At the LAK with a full core hole on r2SCAN geometries level, an O atom (of a hydroxyl; neighbours Ga at 1.93 Å (which has 4 O), In at 2.36 Å (6 O), Zn at 2.44 Å (5 O); H at 0.967 Å; 0.97 Å from the defect) at interstitial H (charge +1; as a hydroxyl; nearest metals Ga at 2.5 Å, Zn at 2.7 Å, In at 2.9 Å, Ga at 3.0 Å and In at 3.0 Å) in amorphous InGaZnO4 of low density (5.24 g/cm³) (1 eV broadening, energy scale calibrated to ZnO's measured peak) (remark: such values missed their lab check; a learned potential made the glass) shows an O K-edge absorption threshold (taken at a cross-section of 0.25 Mb) of 533.01 eV, an O K-edge XAS centroid (528–548 eV) of 539.07 eV, an O K-edge NEXAFS peak position (1st of 3) of 534.5 eV, an E_peak (O K-edge XAS, 2nd of 3 peaks) of 539.5 eV and an O K-edge absorption peak energy (3rd of 3 peaks) of 545.5 eV.